DFT results

[r2SCAN] CoMo2P4V (P-3m1) (remark: With all its spins parallel, the crystal lies 25 meV per spin above this order in r2SCAN, which is far less than in the model. So its spins don't follow the model, and none of these values can be relied on): avg. spin mag. moment per V (own + induced) = 0.92 μ_B
[r2SCAN] CaFeO6SnSr (F-43m): avg. spin mag. moment per Fe (own + induced) = 3.98 μ_B
[r2SCAN] Cl6Cu2MnNa (C2/c): avg. spin mag. moment per Mn (own + induced) = 3.99 μ_B
[r²SCAN+U] Mn2O8V3 (C2/m): avg. spin mag. moment per Mn (own + induced) = 5 μ_B
[r2SCAN] IrNi4Sc (F-43m): avg. spin mag. moment per Ni (own + induced) = 0.49 μ_B, avg. spin mag. moment per Ir (own + induced) = 0.36 μ_B
[r2SCAN] CuSb3Ti2 (P-4m2): avg. spin mag. moment per Ti (own + induced) = 0.26 μ_B
[r2SCAN] Ca4CrFe3O10 (P21/c): avg. spin mag. moment per Cr (own + induced) = 2.73 μ_B
[r²SCAN+U] CoF5La (C2/c): avg. spin mag. moment per Co (own + induced) = 3 μ_B